With harmonic transition-state theory on optB88-vdW//rev-vdW-DF2, we obtain for the reaction MoOCl4* → MoCl4* + O* on Mo(321) precovered with 10.8 H per nm² (1.11 nm² cell) (remark: the same calculation in rev-vdW-DF2 missed its lab check on clean surfaces' barriers; it may split as it lands; the barrier may be too high, as the path starts above the reactants' lowest state; the layer rearranges into a higher form than its reference, and a lower one may exist; may be too fast, as any rise to the separated fragments isn't counted; further bonds break past the saddle) a log10(kf/s⁻¹) at 200 °C of 9.0, a log10(kf/s⁻¹) at 300 °C of 9.6 and a log10(kf/s⁻¹) at 400 °C of 10.1.

Calculations on CH3C(O)NC* + O* → CH2C(O)NC* + OH* on Ru(10-15) with harmonic transition-state theory on rev-vdW-DF2 (remark: this method missed its lab check on barriers; the barrier may be too low, as DFT didn't follow the whole path) yield a base-10 logarithm of the per-site forward rate constant in s⁻¹ at 200 °C and unit coverages of -1.8, a base-10 logarithm of the per-site forward rate constant in s⁻¹ at 300 °C and unit coverages of 0.6, a base-10 logarithm of the per-site forward rate constant in s⁻¹ at 400 °C and unit coverages of 2.3 and a log10(k_rev/s⁻¹) at 300 °C, per site at unit coverages of 2.2.